Calculated properties

HSE06 gives the (112̄0) surface plane of ordered Mg₂IrGe₀.₅Si₀.₅ [P6̄m2] (4.2 Å film) an average DOS within approximately ±0.2 eV of the Fermi level of 0.600 states/eV per atom.